First-principles data

ZnO (Pnma), (001) surface, 13.0 Å film | HSE06 | calculated bandgap energy: 2.50 eV [experiment: bulk ZnO (wurtzite, P63mc): band gap = 3.2 eV]
La3AuAg3 (Imm2, no. 44), (010) face, 9.4 Å thick film | HSE06 (remark: doubtful: it includes the strain energy of another functional's geometry) | specific surface energy: 0.90 J m⁻²
Sc12FeAl3 (P4/mmm, no. 123), substitutional manganese on the scandium site (site 2 of 5), 1 in every 24 substituted | r²SCAN (remark: doubtful) | net magnetic moment of the simulation cell (spin only): 0.090 μ_B
Sr5Si4 (C2/m, no. 12), (010) face, 9.6 Å thick film | HISS | work function: 3.19 eV